Sr₃Ca₂Rh₂ [C2/m] | r²SCAN | CIELAB lightness: 76 | a* (CIELAB colour): 4 | CIELAB b*: 2 | CIE 1976 a,b chroma: 4
Sr₂AgSi [P2₁/m] | r²SCAN | CIELAB lightness: 74 | a* (CIELAB colour): 5 | CIELAB b*: 7 | CIE 1976 a,b chroma: 9
La₂Cu₅Ge₃ [Ibam] | r²SCAN | CIELAB lightness: 71 | a* (CIELAB colour): 4 | CIELAB b*: -1 | CIE 1976 a,b chroma: 4
ScAu₂Zn₂ [P2₁/m] | r²SCAN | CIELAB lightness: 81 | a* (CIELAB colour): 2 | CIELAB b*: 5 | CIE 1976 a,b chroma: 5